First-principles data

compound, symmetry, system, method, remark, result, measured
orthorhombic Cr1 S2, Fmm2, -, r2SCAN-L, -, threshold energy for strong absorption (10 per micrometer) 1.106 eV; R(589 nm) 48.42 %; refractive index at 589 nm 4.343; extinction coefficient k at 589 nm 2.265; refractive index at 193 nm 1.114; extinction coefficient k at 193 nm 1.535, -
rhombohedral Cr1 Cs1 Te2, R3m, at 0.5 gigapascals, SCAN, -, maximum site-projected spin moment 3.053 μ_B, -
tetragonal Au2 Pd9 W1, I4/mmm, -, TM, doubtful, electronic DOS in a window of about ±0.4 eV centered on the Fermi energy 0.900 states/eV per atom, -
tetragonal Ag1 In1 Se2, P4_2/m, -, r2SCAN meta-GGA, -, "calculated direct gap Eg,dir 2.900 eV", Ag1 In1 Se2 (I-42d): band gap 1.23 eV (approximate)